Calculated properties

With r²SCAN, we obtain for Ga2Mo2TaB4 [Pmma] a net magnetic moment of 0.00 μB/atom.
With r²SCAN, we obtain for alpha-Mo3Eu2O12 (remark: the magnetic order is undecided) a net magnetic moment of 0.71 μB/atom.